Calculated properties

| Formula | Space group | Case | Method | Remark | Result |
|---|---|---|---|---|---|
| indium gallium antimonide (InGaSb₂) | P3m1 | - | GGA-PBE | - | atomic volume 33.1 Å^3/atom |
| CdHgSTe | P3m1 | - | GGA-PBEsol | doubtful | C44 10.90 GPa; VRH Poisson's ratio 0.382; polycrystalline longitudinal sound velocity 3.107 km s⁻¹; shear sound speed (polycrystalline) 1.359 km s⁻¹; θD^el 147.5 K |
| sodium magnesium arsenide (NaMgAs) | P4/nmm | 1 GPa | GGA-PBEsol | without LO-TO splitting | maximum zone-center phonon frequency (no LO-TO splitting) 318 1/cm |
| intermetallic AuAg₂In₃ | Amm2 | - | LDA | - | ΔEf -0.03 eV/atom |